Computed values

| compound | space group | system | method | result |
|---|---|---|---|---|
| CaCu<sub>2</sub>GeS<sub>4</sub> | I-42m, #121 | (100)-oriented surface, 5.8 Å thin film | r²SCAN | IP 5.1 eV |
| FeN<sub>2</sub>Sr | P2<sub>1</sub>/c, #14 | (110)-oriented surface, 8.8 Å thin film | N12 | electron work function 1.8 eV |
| ordered Ta<sub>0.75</sub>Nb<sub>0.25</sub>Mo | P4/mmm, #123 | - | r²SCAN+SOC | DOS within ~0.4 eV of E<sub>F</sub> 0.698 states/eV per atom |
| AsGaIn<sub>2</sub>P<sub>2</sub> | Cm, #8 | - | r²SCAN | average volume per atom 25 Å3/atom |